{"formula": "InAlGa2O6", "sg": "Cm, monoclinic", "xc": "AM05", "remark": "doubtful: the reference from which the result counts may be unsound", "E_mix (ref. GaAlO3 and GaInO3, both Cm) [meV/atom]": 1.330}
{"formula": "hexagonal La2O3", "sg": "P-3m1, trigonal", "case": "P_O (6-fold site), biaxial ε∥ = +1.5% on (0001), doping level 1/18", "xc": "PBEsol", "remark": "doubtful", "highest spin moment of any atom [μB]": 0.259}
{"formula": "WN", "case": "(10-10)-oriented film, approximately 8 Å thick, with Ta on the outermost W sites", "xc": "PBE", "calculated band gap [eV]": 0.00}
{"formula": "Nb5TaZr2N5", "sg": "Pmm2, orthorhombic", "case": "Sn_Nb (site 4 of 5), substitution level 1/10", "xc": "PBE", "remark": "doubtful: it includes the strain energy of another functional's geometry", "energy of substitution [eV]": 3.61}